one-shot HSE06 on r2SCAN+rVV10 orbitals and geometries gives a free-standing (100) slab of polar orthorhombic (Pca21) HfO2 with 8 cation layers (polar axis [001], no adsorbates) (remark: not checked against measurements) a surface energy σ (mean of both faces) of 1.54 J m⁻², a relative energy ΔE referenced to monoclinic P21/c bulk of 375.3 meV per cation and a parent-crystal ΔE vs. bulk monoclinic (P21/c) of 71.9 meV per cation.
r2SCAN on r2SCAN+rVV10 geometries predicts that a free-standing (111) slab of cubic (Fm-3m) ZrO2 with 5 cation layers (at +1.5% biaxial strain, bare, held to its symmetry) (remark: not checked against measurements; keeps its phase only while its symmetry is held) has a surface energy σ (mean of both faces, relative to the equally strained crystal) of 1.16 J m⁻², an energy with respect to strain-free monoclinic bulk (P21/c) of 512.3 meV per cation and an absolute value of the vacuum-level discontinuity across the film of 0.00 eV.
LDA on r2SCAN+rVV10 geometries gives a free-standing (101) film of 6 cation layers cut from polar orthorhombic (Pca21) Hf0.5Zr0.5O2 (polar axis c, Hf and Zr in alternate planes, 1×2 cell, with 1 × (O²⁻ added on the positive face and O²⁻ taken off on the negative face) per 74 Å² cell) (remark: not checked against measurements) a surface energy σ (mean of both faces) of 1.93 J m⁻², a relative energy ΔE referenced to monoclinic P21/c bulk of 781.5 meV per cation, a parent-crystal ΔE vs. bulk monoclinic (P21/c) of 43.3 meV per cation, a reaction energy per pair of charges placed on the surfaces, relative to the clean slab (negative if favourable) of -1.572 eV and a vacuum-level shift on going from the negatively to the positively polarised face of 0.52 eV.